Q: What does MACE-MPA-0 (machine-learned potential) give for a S substitutional on O (5-fold site) in Ir2Ba4O9 (P-3m1, no. 164) (sublattice concentration 1/18)?
A: The ΔE_sub is 1.5 eV.

Q: What does MS2 give for a Te substitutional on Br (5-fold site) in BeCsBr3 (C2/m, no. 12) (sublattice concentration 1/24) (remark: doubtful: it includes the strain energy of another functional's geometry)?
A: The ΔE_sub is 2.8 eV.

Q: What does DFT (PBEsol) give for a Cr substitutional on Mn in MnSr2Te2F2 (P-4m2, no. 115) (sublattice concentration 1/4)?
A: The ΔE_sub is 1.0 eV.

Task: estimate the HSE06 hybrid DFT result for a Si substitutional on Hg in α-mercuric sulfide (sublattice concentration 1/12) (remark: doubtful: it includes the strain energy of another functional's geometry).
Answer: ΔE_sub 1.4 eV

Task: estimate the r2SCAN meta-GGA result for a N substitutional on S (next to 2 Nb and 1 Ta) in a sheet of Nb2TaHfS8 (sublattice concentration 1/24).
Answer: ΔE_sub 0.4 eV

Q: What does PET-OMat-S (machine-learned potential) give for a Ga substitutional on Sn in Sn2Tl2S3 (C2/c, no. 15) (sublattice concentration 1/8)?
A: The ΔE_sub is 0.4 eV.

Q: What does DFT (PBEsol) give for a Cd substitutional on W in MoPt2-type Pt2W (sublattice concentration 1/9)?
A: The ΔE_sub is 1.2 eV.

Task: estimate the r2SCAN+SOC result for a Bi substitutional on Hg in Zn2HgSe3 (Cc, no. 9) (sublattice concentration 1/6) (remark: doubtful: it includes the strain energy of another functional's geometry).
Answer: ΔE_sub 1.6 eV

Task: estimate the DFT-LDA result for a Cl substitutional on Te (site 1 of 7) in Mo3TiSTe7 (Pm, no. 6) (sublattice concentration 1/14).
Answer: ΔE_sub -0.7 eV

Q: What does MACE-MPA-0 (machine-learned potential) give for a Pd substitutional on Pt (site 3 of 5) in Pt12CrMg3 (P4/mmm, no. 123) (sublattice concentration 1/24)?
A: The ΔE_sub is 0.1 eV.

Task: estimate the HSE06 hybrid DFT result for a Zr substitutional on Bi in pyroxene-type GaBiO3 (sublattice concentration 1/8) (remark: doubtful: it includes the strain energy of another functional's geometry).
Answer: ΔE_sub -4.4 eV

Task: estimate the rev-vdW-DF2 result for a Na substitutional on Mg in pyrite-type magnesium peroxide (sublattice concentration 1/16) (remark: doubtful: it includes the strain energy of another functional's geometry).
Answer: ΔE_sub 4.2 eV

Q: What does r2SCAN meta-GGA give for a Ga substitutional on Pt (site 1 of 3) in Al9CuNi2Pt3 (P3m1, no. 156) (sublattice concentration 1/9)?
A: The ΔE_sub is 2.9 eV.

Q: What does r2SCAN meta-GGA give for a Eu substitutional on Ba in FeBaO3 (Pm-3m, no. 221) (sublattice concentration 1/7) (remark: doubtful: it includes the strain energy of another functional's geometry)?
A: The ΔE_sub is -1.5 eV.

Task: estimate the DFT-LDA result for a Pt substitutional on Pd in AgPdSc (I4mm, no. 107) (sublattice concentration 1/9) (remark: doubtful: it includes the strain energy of another functional's geometry).
Answer: ΔE_sub -0.5 eV

Task: estimate the r2SCAN meta-GGA result for a Cl substitutional on Se in TaCu2LiSe4 (P-42m, no. 111) (sublattice concentration 1/16).
Answer: ΔE_sub 0.9 eV